Computed values

## tantalum titanium selenide (TaTi2Se6) (C2/m), two-dimensional (2D) nanosheet, 1 layer
PET-MAD-S 1.6 (machine-learned potential) results
remark: doubtful: it includes the strain energy of another functional's geometry
E_f: -1.2 eV atom⁻¹

## LiNbO3-type MgSiO3 (11-20), 7.3 Å film
PBE results
electron affinity: 3.1 eV